formula & space group & case & functional & remark & typical distance from Ti to the nearest Ti [Å] & typical distance from Ti to the nearest Al [Å] & typical distance from Al to the nearest Al [Å] \\
\hline
TiAl$_3$ & I4/mmm, no. 139 & randomly distributed Ti_Al substitutional defects, D022 structure, 6.2 per 100 lattice sites (8% of the Al sites), ferromagnetic starting moments & PBEsol & relaxed without spin & 2.82 & 2.70 & 2.72 \\